Calculated properties

a mean-field microkinetic model on r²SCAN+rVV10//rev-vdW-DF2 (worse than guessing on published processes) predicts that thermal ALD of WSi2 on Si-terminated tetragonal WSi2(112) using WCl5, SiHCl3 and H2 in sequence (doses: 10 Pa for 2 s then 100 Pa for 10 s then 100 Pa for 10 s, with 5 s purges) (remark: this model missed its lab check; some by-products' volatility is assumed; saturation is unsure, as dense layers rebuild the surface; no growth of WSi2, with solid WCl2 favoured; that may be false, as this functional puts deposition too far uphill) has a net GPC (Si, 200 °C) of 0.00 atoms/nm² and a net GPC (W, 200 °C) of 0.00 atoms/nm².
a mean-field microkinetic model on RPBE//rev-vdW-DF2 (worse than guessing on published processes) gives thermal ALD of TaSi2 on Si-terminated TaSi2(10-12) from Ta((CH3)3CN)(N(CH3)2)3, then Si2H6 (doses: 10 Pa for 2 s then 100 Pa for 10 s, with 5 s purges) (remark: this model missed its lab check; growth from the precursor alone may be false; the model has no sink for the precursor's carbon, so any that stays limits growth; saturation is unsure, as dense layers rebuild the surface; no growth of TaSi2; that may be false, as this functional puts deposition too far uphill) a net GPC (Si, 100 °C) of 0.00 atoms/nm², a net GPC (Ta, 100 °C) of 0.00 atoms/nm², a net GPC (Si, 200 °C) of 0.00 atoms/nm², a net GPC (Ta, 200 °C) of 0.00 atoms/nm², a net GPC (Si, 300 °C) of 0.00 atoms/nm² and a net GPC (Ta, 300 °C) of 0.00 atoms/nm².
a mean-field microkinetic model on optB88-vdW//rev-vdW-DF2 (worse than guessing on published processes) predicts that thermal ALD of TiSi2 on Si-terminated C54-TiSi2(111) from Ti(N(CH3)2)2Cl2, then SiH3CH3 (doses: 10 Pa for 2 s then 100 Pa for 10 s, with 5 s purges) (remark: this model missed its lab check; growth from the precursor alone may be false; the model has no sink for the precursor's carbon, so any that stays limits growth; saturation is unsure, as dense layers rebuild the surface; no growth of TiSi2, with solid C favoured; that may be false, as this functional puts deposition too far uphill; the precursor alone deposits more if its residues can form a compound; not yet steady) has a net GPC (Si, 300 °C) of 0.00 atoms/nm² and a net GPC (Ti, 300 °C) of 0.00 atoms/nm².